First-principles data

formula  case  functional  remark  charge state stable for all Fermi levels in the Si band gap [e]
SiO2 on Si(001)  Si dangling bond (backed by three Si, a model of the Pb1 centre) with added CH3 near the interface, 0.7 Å into the Si from interface 2  r²SCAN  one site in one model; shallow levels aren't counted; a lower structure may be missing  0.00
Si4O5N2/Si(001) interface with a nearby oxygen vacancy  0.4 Å into the amorphous Si4O5N2 from interface 2, at a site bonded to 2 Si  r²SCAN  one site in one model; shallow levels aren't counted  0.00